With ωB97X-D3(BJ), we obtain for the transition state of the gas-phase reaction Ru(C2H5)Cp(CO)2 + C6H5OH → Ru(OC6H5)Cp(CO)2 + C2H6 (singlet path, step 2 of 2; second reactant: a molecular model of a phenolic hydroxyl; surface modeled: an oxidised carbon mask, or a resist) a d(Ru–C) for the bond broken by the reaction of 3.51 angstrom, a Mayer bond order of the Ru–C bond broken in the reaction of 0.04, a d(H–O) for the bond broken by the reaction of 2.73 angstrom, a Mayer bond order of the H–O bond broken in the reaction of 0.00, a Ru–O separation for the bond created by the reaction of 2.54 angstrom and a Ru–O Mayer BO (bond made in the reaction) of 0.04.